Calculated properties

- LiCdB2 (P-6m2), 1 + 1 superlattice: PBEsol formation energy 0.23 eV atom⁻¹
- rubidium tin bromide (RbSnBr₃) (No. 221): PBE CBM effective mass 0.12 m_e